DFT results

MnFe2CoNi8 (P4/mmm), -4.5% uniaxial strain along [001], other dimensions held by PET-OMat-S (machine-learned potential) => energy difference ΔE with respect to the unstrained lattice 16.78 meV atom⁻¹, uniaxial stress σ (positive in tension) -11.27 GPa
GeO4W (Pnna), (010) in-plane biaxial strain of +1%, no out-of-plane cell relaxation by r²SCAN => energy difference ΔE with respect to the unstrained lattice 1.305 meV atom⁻¹, mean in-plane stress σ∥ (positive = tensile) 1.975 GPa
GaO3Sc (Pnma), ε_[001] = -1.5%, uniaxial by PET-MAD-S 1.6 (machine-learned potential) => energy difference ΔE with respect to the unstrained lattice 1.787 meV atom⁻¹, uniaxial stress σ (positive in tension) -3.725 GPa
BrClN2Th2 (P2_1/m), (001) in-plane biaxial strain of +3%, no out-of-plane cell relaxation by MACE-MPA-0 (machine-learned potential) => energy difference ΔE with respect to the unstrained lattice 15.89 meV atom⁻¹, mean in-plane stress σ∥ (positive = tensile) 3.526 GPa
ordered Sc0.5Al0.5N (P4/mmm), +2.4% isotropic strain within the (100) plane by revPBE => energy difference ΔE with respect to the unstrained lattice 17.62 meV atom⁻¹, mean in-plane stress σ∥ (positive = tensile) 11.04 GPa
Cu7Ni (Fm-3m), -1% isotropic strain within the (001) plane by GFN1-xTB (tight binding) => energy difference ΔE with respect to the unstrained lattice 0.372 meV atom⁻¹, mean in-plane stress σ∥ (positive = tensile) -0.606 GPa
Co2Ge4NiPd (Pm), (001) in-plane biaxial strain of +1.5%, no out-of-plane cell relaxation by PET-MAD-S 1.6 (machine-learned potential) => energy difference ΔE with respect to the unstrained lattice 8.421 meV atom⁻¹, mean in-plane stress σ∥ (positive = tensile) 4.630 GPa
Co3FeMnNi3 (P4mm), ε_[001] = +3%, uniaxial by MEAM (force field) => energy difference ΔE with respect to the unstrained lattice 5.140 meV atom⁻¹, uniaxial stress σ (positive in tension) 4.952 GPa
copper gallium disulfide (CuGaS2) (P3m1), (0001) in-plane biaxial strain of -4.5%, no out-of-plane cell relaxation by GGA-PBE (remark: doubtful) => energy difference ΔE with respect to the unstrained lattice 44.59 meV atom⁻¹
PbSSeSn (R3m), (0001) in-plane biaxial strain of +1.6%, no out-of-plane cell relaxation by LDA => energy difference ΔE with respect to the unstrained lattice 5.477 meV atom⁻¹, mean in-plane stress σ∥ (positive = tensile) 2.057 GPa
gallium(III) phosphide (GaP) (R-3m), (11-20) in-plane biaxial strain of +2%, no out-of-plane cell relaxation by AM05 => energy difference ΔE with respect to the unstrained lattice 9.482 meV atom⁻¹, mean in-plane stress σ∥ (positive = tensile) 3.467 GPa
Sr2H3I (P-3m1), +2% uniaxial strain along [1-100] by PET-OMat-S (machine-learned potential) => energy difference ΔE with respect to the unstrained lattice 0.938 meV atom⁻¹, uniaxial stress σ (positive in tension) 0.979 GPa
BST50 (BaSrTi2O6) (Fm-3m), +1% [110] uniaxial strain, lateral dimensions fixed by rigid-ion Morse (force field) => energy difference ΔE with respect to the unstrained lattice 1.185 meV atom⁻¹, uniaxial stress σ (positive in tension) 3.014 GPa
ScSnGeSbSe5 (P3m1), -2% biaxial strain in the (0001) plane by LDA (remark: doubtful: it includes the strain energy of another functional's geometry) => energy difference ΔE with respect to the unstrained lattice -14.63 meV atom⁻¹
silver copper sulfide (AgCuS) (Cmcm), (010) in-plane biaxial strain of -3.6%, no out-of-plane cell relaxation by GGA-PBE (remark: doubtful) => energy difference ΔE with respect to the unstrained lattice 17.99 meV atom⁻¹
CHgRu3 (Pm-3m), ε_[110] = -2%, uniaxial by PET-OMat-S (machine-learned potential) => energy difference ΔE with respect to the unstrained lattice 4.968 meV atom⁻¹, uniaxial stress σ (positive in tension) -5.825 GPa
BiKO6Zr2 (C2/m), +0.75% isotropic strain within the (010) plane by r²SCAN => energy difference ΔE with respect to the unstrained lattice 1.022 meV atom⁻¹, mean in-plane stress σ∥ (positive = tensile) 1.196 GPa
zincblende gallium(III) arsenide (F-43m), +2% isotropic strain within the (110) plane by PBE+D3 => energy difference ΔE with respect to the unstrained lattice 8.078 meV atom⁻¹, mean in-plane stress σ∥ (positive = tensile) 2.552 GPa
anti-La2O3-type Mg3Sb2, -1% isotropic strain within the (11-20) plane by GGA-PBEsol => energy difference ΔE with respect to the unstrained lattice 1.233 meV atom⁻¹, mean in-plane stress σ∥ (positive = tensile) -0.747 GPa
GeSc2Se2Te2 (I-4m2), (001) in-plane biaxial strain of -3.6%, no out-of-plane cell relaxation by r²SCAN => energy difference ΔE with respect to the unstrained lattice 37.61 meV atom⁻¹, mean in-plane stress σ∥ (positive = tensile) -6.986 GPa
hexagonal-diamond germanium (P6_3/mmc), +3.6% isotropic strain within the (0001) plane by rev-vdW-DF2 => energy difference ΔE with respect to the unstrained lattice 27.15 meV atom⁻¹, mean in-plane stress σ∥ (positive = tensile) 4.661 GPa
ZnSnPAs (I212121), -2% biaxial strain in the (001) plane by GGA-PBE => energy difference ΔE with respect to the unstrained lattice 6.084 meV atom⁻¹, mean in-plane stress σ∥ (positive = tensile) -1.975 GPa
Ti4AlN3 (P63/mmc), -3% uniaxial strain along [0001] by GFN1-xTB (tight binding) => energy difference ΔE with respect to the unstrained lattice 6.721 meV atom⁻¹, uniaxial stress σ (positive in tension) -6.918 GPa
CuLiNa2Se2 (P-6m2), (0001) in-plane biaxial strain of +1%, no out-of-plane cell relaxation by GGA-PBEsol => energy difference ΔE with respect to the unstrained lattice 1.568 meV atom⁻¹, mean in-plane stress σ∥ (positive = tensile) 1.331 GPa